Simulation summary

Task: estimate the HSE06 result for tetragonal Cd1 S1 Te2 Zn2 [No. 119] (+3% [001] uniaxial strain).
Answer: calculated E$_{gap}$ 1.57 eV

Q: What does HISS give for orthorhombic Ge2 Si3 Sn5 [No. 44] (-0.8% isotropic strain within the (100) plane) (remark: doubtful)?
A: The calculated E$_{gap}$ is 0.26 eV.

Q: What does PBEsol give for tetragonal Ag1 Li1 O4 Sr2 [No. 123] (+1.5% [001] uniaxial strain)?
A: The calculated E$_{gap}$ is 0.75 eV.

Q: What does PBE0 give for monoclinic Al1 As1 Ga1 In2 P3 [No. 8] (fixed In$_{2}$GaAlP$_{3}$Sb cell)?
A: The calculated E$_{gap}$ is 2.00 eV.